- dried amorphous SiO2 substrate with exposed, strained silicon sites and 1.4 × 10¹⁴ free OH groups per cm², O atom (in C5H9O2; bonded to C, and to Si of the surface) of reacted tBuCOOH (split into C5H9O2 (on Si) and H (on O)), surface coverage 0.69 nm⁻²: PBEsol ΔSCF on r2SCAN+rVV10 geometries (remark: its lab check passed, but had no case like this; one small patch, and a learned potential made the glass; the surface is metastable, as it has a lower form; other products may be lower) O 1s core-electron binding energy (CEBE) from the adsorbate-free substrate's vacuum level on a scale anchored to one measured line 539.03 eV, O 1s CLS relative to the substrate component 0.86 eV